DFT results

compound & symmetry & system & theory & shear component of the Cauchy stress at an imposed shear strain of 1.4% [GPa] & shear component of the Cauchy stress at an imposed shear strain of 3.5% [GPa] & shear component of the Cauchy stress at an imposed shear strain of 7% [GPa] & shear component of the Cauchy stress at an imposed shear strain of 10.5% [GPa] & shear component of the Cauchy stress at an imposed shear strain of 14% [GPa] & shear component of the Cauchy stress at an imposed shear strain of 17.5% [GPa] \\
\hline
Ge & Fd-3m, no. 227 & ordered substitutional alloy with Pb occupying 1/16 of the Ge sites, neutral Ge15Pb cell of symmetry F-43m, in shear on (111) along [11-2], other stresses relaxed & RPBE & 0.41 & 1.02 & 1.97 & 2.78 & 3.44 & 3.85 \\